Calculated properties

Formula	Symmetry	System	Theory	Remark	Result
LaRuSbO6	P312	(11-20) surface, 7.9 Å film	PBEsol	-	maximum atom-resolved spin moment 1.281 Bohr magnetons
Zn2Sn2P3Sb	C2, monoclinic	Bi incorporated on the Sb sublattice (BiSb), sublattice concentration 1/4	LDA	doubtful: it includes the strain energy of another functional's geometry	substitutional energy 0.37 eV
V3Si4Ge2	C2, monoclinic	-	PBEsol	-	atomic volume 13.1 A^3/atom
Sc3SbSe2	C2/c, monoclinic	(010) surface plane, film thickness 5.9 Å	MACE-MPA-0 (machine-learned potential)	-	surface energy σ 0.77 J/m^2
NaAgCdSe2	P3m1, trigonal	(11-20) surface plane, film thickness 4.3 Å	PBEsol	-	theoretical band gap E_g 1.90 eV
TaPtZn2	P4mm, tetragonal	(110) surface plane, film thickness 4.0 Å	vdW-DF3-opt1	-	work function Φ 4.63 eV
HfTi3Cr3N7	R3m, rhombohedral	-	r2SCAN	doubtful: it includes the strain energy of another functional's geometry	heat of formation -1.43 eV/atom
BaPdCl4	Pbcn, orthorhombic	Sb incorporated on the Pd sublattice (SbPd), sublattice concentration 1/4	PET-OMat-S+D3(BJ) (machine-learned potential)	-	substitutional energy -0.45 eV